First-principles data

Task: estimate the ωB97X-D3(BJ) result for the post-reactive complex for Ir(CH2CHCH2)(CO)3 + BH3 → IrH(CO)3 + BH2CH2CHCH2 (ligand exchange, gas phase) (spin-zero state).
Answer: B-C bond distance (bond that forms during the reaction) 1.58 Å and Mayer bond order of the B–C bond formed in the reaction 1.04